Cu (copper) (space group Fm-3m), O_i–S_Cu defect pair, 108-site cell, 2.64 Å separation, no common host neighbours, O with 5 Cu neighbours by r2SCAN meta-GGA → change in the relaxation volume on pairing 1.9 Å³, largest displacement of a host atom 0.29 Å, Bader charge of O -1.11 e, shortest O-Cu distance 1.90 Å, Bader charge of S -0.70 e, shortest S-Cu distance 2.25 Å
Al (space group Fm-3m), B-O pair (interstitial B and interstitial O), 108-site supercell, 5.19 Å apart, sharing no host neighbours, B beside 6 Al, O beside 4 Al by r2SCAN meta-GGA → change in the relaxation volume on pairing -0.1 Å³, largest displacement of a host atom 0.15 Å, Bader charge of B -3.64 e, shortest B-Al distance 2.11 Å, Bader charge of O -1.86 e, shortest O-Al distance 1.87 Å
Mo (molybdenum) (space group Im-3m), H_i-N_i defect pair, 3.56 Å pair in a 108-site cell, first shells of 4 Mo for H and 6 Mo for N, 1 host atom common to both by r2SCAN meta-GGA → change in the relaxation volume on pairing -0.1 Å³, largest displacement of a host atom 0.37 Å, Bader charge of H -0.52 e, shortest H-Mo distance 1.82 Å, Bader charge of N -1.51 e, shortest N-Mo distance 1.94 Å